## orthorhombic AgCNS, Sn at the S position, 1/8 substitution
DFT-LDA results
remark: doubtful: it includes the strain energy of another functional's geometry
substitution energy E_sub: 2.12 eV

## MgZnO2 (P3m1)
r2SCAN meta-GGA results
cell parameter a: 3.261 angstrom
c: 5.128 angstrom
crystallographic density Dx: 4.278 g/cm³
mean nearest-neighbor separation: 1.971 angstrom
mean interatomic distance between zinc and its 4 nearest neighbouring atoms: 1.980 angstrom

## Cd1 F2 (110) surface (P4_2/mnm, no. 136), 18.1 Å thick film
DFT (PBEsol) results
computed band gap: 2.33 eV
experimental value: bulk Cd1 F2 (Fm-3m): band gap = 8.0 eV (approximate)

## Ir3 Zn7 (100) surface (C2/m, no. 12), 6.7 Å thick film
DFT-LDA results
electron work function: 4.34 eV

## Cd5ZnS4TeSe (Pm)
HSE06 hybrid DFT results
formation energy per atom: -0.72 eV per atom

## LuPb2 (I4/mmm), (100) surface, 7.7 Å film
r²SCAN+SOC results
computed band gap: 0.00 eV

## Ta2MoMn (P4/mmm), V substituting for Ta, 1 in 16
r2SCAN meta-GGA results
cell parameter a: 3.127 angstrom
c: 6.264 angstrom
mean dopant–neighbour distance over the 14 closest atoms: 2.865 angstrom
atomic volume change ΔΩ/Ω0: -0.877 %

## Ga5 La4 Y1 (P4/mmm, no. 123)
DFT (PBEsol) results
formation energy per atom: -0.58 eV per atom

## Co2 P2 Ti1 (P-3m1, no. 164)
PET-OMat-S (machine-learned potential) results
lowest optical phonon frequency at Γ (imaginary shown as negative): 169.4 cm^-1

## As1 O4 Sc1 (P2_1/c, no. 14)
SevenNet-l3i5 (machine-learned potential) results
elastic-constant Debye temperature TD: 705.6 K

## H1 Se2 Y1 (P2_1/m, no. 11), isolated sheet, 2-layer stack
N12-SX results
electron affinity (EA): 3.72 eV

## Sc4Ru3Si (P4/mmm)
SevenNet-l3i5 (machine-learned potential) results
formation energy per atom: -0.59 eV per atom

## B3 Br1 Cl2 O9 Sn6 (R3, no. 146)
HSE06 hybrid DFT results
computed band gap: 3.60 eV

## Hf2 S8 Sn1 V1 (P2/m, no. 10), isolated sheet, 1 ML
HISS results
electron affinity (EA): 5.92 eV

## S1 Sb1 Si1 Te2 (P1, no. 1)
r²SCAN+D3(BJ) results
me*: 0.20 m_e

## ScPtIn2 (I4/mmm), (100) surface, 4.5 Å film
r²SCAN+SOC results
remark: doubtful
electronic density of states near the Fermi level (within about 0.2 eV): 0.686 states/eV per atom

## N3 Y4 (I4/mmm, no. 139)
r2SCAN meta-GGA results
cell parameter a: 4.917 angstrom
c: 9.833 angstrom
crystallographic density Dx: 5.556 g/cm³
mean nearest-neighbor separation: 2.412 angstrom
min. internuclear distance: 2.351 angstrom

## Ba1 K1 Sb1 (110) surface (F-43m, no. 216), 11.5 Å thick film
HSE06 hybrid DFT results
computed lowest direct bandgap: 1.436 eV

## Fe1 Ir4 (C2/m, no. 12), Al at the Fe position, 1/6 substitution
r2SCAN meta-GGA results
electronic density of states near the Fermi level (within about 0.4 eV): 0.747 states/eV per atom
spin polarisation near the Fermi level: 1.27 %
net spin magnetic moment per cell: 3.572 μ_B
maximum spin magnetic moment on a single atom: 3.234 μ_B

## Al1 Co1 Cu2 (11-20) surface (R3m, no. 160), 3.9 Å thick film
r2SCAN meta-GGA results
electron work function: 4.49 eV

## MgCdIr2Rh2Al2 (P-4m2)
RPA@r²SCAN results
ΔE_mix vs. F-43m MgIrRhAl and F-43m CdIrRhAl: -6.822 meV/atom

## B1 Mn2 (I4/mcm, no. 140)
HSE06 hybrid DFT results
electronic density of states near the Fermi level (within about 0.4 eV): 0.532 states/eV per atom

## Al1 In1 N3 Sc1 (P3m1, no. 156), neutral Sc-on-Al antisite (site 2 of 2), 36-atom host supercell, chemical potentials taken from the elemental phases
SevenNet-0 (machine-learned potential) results
defect formation energy: -1.09 eV

## Li1 Pd1 Sc1 Sn1 (F-43m, no. 216), Tl at the Sn position, 1/8 substitution
DFT (PBEsol) results
computed largest spacing between adjacent energy levels near the Fermi level: 0.446 eV
computed HOMO-LUMO gap: 0.000 eV